Simulation summary

When GaSe (phase not stated) is measured, the formation enthalpy is -158.99 kJ/mol (298 K). β-GaSe in P63/mmc was studied in vdW-DF3-opt2, where its ΔE_f equals -0.56 eV atom⁻¹.